Simulation summary

A (0001)-oriented surface of Rh$_3$Al intermetallic [P6$_3$/mmc, hexagonal] (film 8.6 angstroms in thickness) was studied in BLYP (remark: doubtful: it includes the strain energy of another functional's geometry), where its surface energy γ equals 1.23 J m-2.

Within GGA-PBEsol, a matlockite-type BaFCl(100) slab [P4/nmm, tetragonal] (film 4.3 angstroms in thickness) is found to have a surface energy γ of 0.36 J m-2.

A (110)-oriented surface of strontium boride (SrB$_6$) [Pm$\bar{3}$m, cubic] (film 14.8 angstroms in thickness) was studied in SCAN (remark: doubtful: it includes the strain energy of another functional's geometry), where its surface energy γ equals 3.09 J m-2.

A (100)-oriented surface of iridium oxide (IrO$_2$) [P4$_2$/mnm, tetragonal] (film 9.1 angstroms in thickness) was studied in GGA-PBE, where its surface energy γ equals 1.91 J m-2.

The (001) surface of Ag2CO3 [P21/m] (9.8 Å film) was studied in GGA-PBEsol, where its surface energy γ equals 0.35 J m-2.

The (010) surface of Al2O3 [Pnnm] (14.6 Å film) was studied in r²SCAN (remark: doubtful: it includes the strain energy of another functional's geometry), where its surface energy γ equals 1.83 J m-2. In the lab, Al2O3 (phase not stated) shows a mean surface energy of 0.905 J/m² (polycrystal).

Within vdW-DF, the (0001) surface of MnZn3 [P63/mmc] (8.7 Å film) is found to have a surface energy γ of 1.17 J m-2.

A (010)-oriented surface of yttrium fluoride (YF$_3$) [Pnma, orthorhombic] (film 10.4 angstroms in thickness) was studied in SevenNet-l3i5+D3(BJ) (machine-learned potential), where its surface energy γ equals 0.66 J m-2.

Within r²SCAN+rVV10, the (010) surface of Ag2Ni3Sn2 [Cm] (10.0 Å film) (remark: doubtful: it includes the strain energy of another functional's geometry) is found to have a surface energy γ of 1.38 J m-2.

The (110) surface of VTaC2 [P4/mmm] (8.7 Å film) was studied in r²SCAN, where its surface energy γ equals 1.48 J m-2.

a WC-type NbN(11$\bar{2}$0) slab [P$\bar{6}$m2, hexagonal] (film 7.4 angstroms in thickness) was studied in DFT-LDA (remark: doubtful: it includes the strain energy of another functional's geometry), where its surface energy γ equals 3.31 J m-2.

Within SCAN, an Al$_2$AsSb(11$\bar{2}$0) slab [R3m, rhombohedral] (film 4.2 angstroms in thickness) (remark: doubtful: it includes the strain energy of another functional's geometry) is found to have a surface energy γ of 0.58 J m-2.

Within DFT-LDA, a (11$\bar{2}$0)-oriented surface of indium fluoride (InF$_3$) [R$\bar{3}$c, rhombohedral] (film 13.5 angstroms in thickness) (remark: doubtful: it includes the strain energy of another functional's geometry) is found to have a surface energy γ of 0.89 J m-2.

a beta-Si$_3$N$_4$(0001) slab (film 7.3 angstroms in thickness) was studied in SCAN (remark: doubtful: it includes the strain energy of another functional's geometry), where its surface energy γ equals 3.02 J m-2. In experiments on Si3N4 (phase not stated), the mean surface energy is 1.8 J/m² (clean powder).

a WGeSi(100) slab [I4mm, tetragonal] (film 4.9 angstroms in thickness) was studied in GGA-PBE, where its surface energy γ equals 2.06 J m-2.

Within PET-OMat-S (machine-learned potential), a (010)-oriented surface of titanium vanadium oxide (TiVO$_4$) [Cmmm, orthorhombic] (film 6.6 angstroms in thickness) is found to have a surface energy γ of 0.36 J m-2.

A (110)-oriented surface of cesium nickel fluoride (Cs$_2$NiF$_6$) [Fm$\bar{3}$m, cubic] (film 6.2 angstroms in thickness) was studied in GGA-PBE (remark: doubtful: it includes the strain energy of another functional's geometry), where its surface energy γ equals 0.18 J m-2.

The (11-20) surface of RbLaCl4 [R-3m] (7.6 Å film) was studied in PBE+D3(BJ), where its surface energy γ equals 0.34 J m-2.

a zinc-blende CdTe(110) slab [F$\bar{4}$3m, cubic] (film 9.3 angstroms in thickness) was studied in GGA-PBE, where its surface energy γ equals 0.20 J m-2.

an Al$_5$PAs$_4$(11$\bar{2}$0) slab [R3m, rhombohedral] (film 4.0 angstroms in thickness) was studied in GGA-PBE, where its surface energy γ equals 0.58 J m-2.

a Cd$_2$SSe(11$\bar{2}$0) slab [R3m, rhombohedral] (film 8.4 angstroms in thickness) was studied in PET-OMAD-S+D3(BJ) (machine-learned potential), where its surface energy γ equals 0.58 J m-2.

Within GGA-PBEsol, a (11$\bar{2}$0)-oriented surface of cobalt nickel silicide (CoNiSi$_4$) [R$\bar{3}$m, rhombohedral] (film 7.5 angstroms in thickness) is found to have a surface energy γ of 1.76 J m-2.

Within GGA-PBEsol, the (110) surface of B2 NiMn [Pm-3m] (8.1 Å film) is found to have a surface energy γ of 2.04 J m-2.

A (001)-oriented surface of MnFe$_6$ intermetallic [C2/m, monoclinic] (film 11.3 angstroms in thickness) was studied in GGA-PBE (remark: doubtful), where its surface energy γ equals 2.60 J m-2.

a Co(001) slab [Fd$\bar{3}$m, cubic] (film 6.0 angstroms in thickness) was studied in MEAM (force field), where its surface energy γ equals 2.04 J m-2. As measured, Co (Fm-3m) has a mean surface energy of 2.282 J/m² (high temperature, near melting point).

The (110) surface of InGaSe2 [P4/mmm] (8.5 Å film) was studied in PBEsol+D3(BJ) (remark: doubtful: it includes the strain energy of another functional's geometry), where its surface energy γ equals 0.65 J m-2.

Within GGA-PBEsol, a (11$\bar{2}$0)-oriented surface of molybdenum phosphide (MoP) [P$\bar{6}$m2, hexagonal] (film 4.8 angstroms in thickness) is found to have a surface energy γ of 2.56 J m-2.

A (100)-oriented surface of tantalum tungsten oxide (TaWO$_4$) [Cmmm, orthorhombic] (film 10.5 angstroms in thickness) was studied in PET-MAD-S 1.6 (machine-learned potential), where its surface energy γ equals 1.70 J m-2.

a SnGeO$_4$(100) slab [P$\bar{4}$2$_1$m, tetragonal] (film 9.3 angstroms in thickness) was studied in rigid-ion Morse (force field), where its surface energy γ equals 2.04 J m-2.

Within GGA-PBE, a (11$\bar{2}$0)-oriented surface of indium lead telluride (InPbTe$_2$) [R$\bar{3}$m, rhombohedral] (film 6.8 angstroms in thickness) is found to have a surface energy γ of 0.27 J m-2.

Within GGA-PBEsol, a Mg$_4$SiGe(11$\bar{2}$0) slab [R$\bar{3}$m, rhombohedral] (film 9.0 angstroms in thickness) is found to have a surface energy γ of 0.85 J m-2.

Within DFT-LDA, a (001)-oriented surface of zirconium tantalum carbide (ZrTa$_2$C$_3$) [I4/mmm, tetragonal] (film 6.8 angstroms in thickness) (remark: doubtful: it includes the strain energy of another functional's geometry) is found to have a surface energy γ of 2.17 J m-2.